Calculated properties

## short-circuited W(110)/Hf0.5Zr0.5O2(001)/W(110) capacitor with a polar Pca2_1 film, 8 cation planes thick, ordered alloy, bcc W strained to fit the film, abrupt single-domain model, polarization counted from cubic fluorite, with Ti in place of the metal of the electrode's first plane at its top interface, polarized toward the top interface, at the interface that the polarization points away from
r2SCAN+rVV10 results
remark: not checked against measurements
density of atomic contacts across the interface between film-side O and electrode-side W: 18.9 per nm²
smallest interatomic separation between film-side O and electrode-side W: 2.08 Å
average contact length d_avg from oxygen in the film to tungsten in the electrode: 2.19 Å
density of atomic contacts across the interface between film-side Zr and electrode-side W: 13.9 per nm²
smallest interatomic separation between film-side Zr and electrode-side W: 2.91 Å
average contact length d_avg from zirconium in the film to tungsten in the electrode: 3.37 Å